DFT results

PET-OMAD-S (machine-learned potential) run on IrPtGeSi [Pm], +1.2% equibiaxial strain in (001) finished: volume per atom = 15 Å^3/atom